monoclinic Pt₅Ni₃Ge₇Si (Pm, No. 6), As_Ge defect (site 7 of 7), on 1 of 21 sublattice sites / GGA-PBEsol / density of states within about 0.4 eV of the Fermi level: 0.324 states/eV per atom
monoclinic RaBiO₂I (C2/c, No. 15), F_O defect, on 1 of 12 sublattice sites / CAM-B3LYP / calculated gap between filled and empty levels: 4.253 eV / net spin moment of the cell: 1 μB / largest spin moment on one atom: 0.149 μB
Sc4BiSb2 (I-42d), neutral Sb vacancy, 28-atom cell, from the pure elements / SOGGA (remark: doubtful: it includes the strain energy of another functional's geometry) / defect formation energy: 3.84 eV
rhombohedral Al₂B₄N₅As (R3, No. 146), Bᵢ⁰ defect, periodic cell with 48 atoms / HSE / calculated widest gap near the Fermi level: 1.256 eV / calculated gap between filled and empty levels: 1.139 eV / net spin moment of the cell: 1 μB / largest spin moment on one atom: 0.136 μB
tetragonal Cr₂Pd₉Zn (P4/mmm, No. 123), Fe_Cr defect, on 1 of 8 sublattice sites / r²SCAN (remark: not the ground state; doubtful: it includes the strain energy of another functional's geometry) / substitution energy: -0.04 eV
tetragonal TiVO₄ (I4₁md, No. 109), N_O defect (next to 1 Ti and 2 V), on 1 of 24 sublattice sites / HSE (remark: doubtful: it includes the strain energy of another functional's geometry) / substitution energy: 3.59 eV
LiSc2BiO6 (R3) / HSE12 / calculated widest gap near the Fermi level: 4.174 eV / calculated gap between filled and empty levels: 4.174 eV
Rh5Al (Cmmm), (010) surface, 11.4 Å film / r²SCAN / density of states within about 0.2 eV of the Fermi level: 1.090 states/eV per atom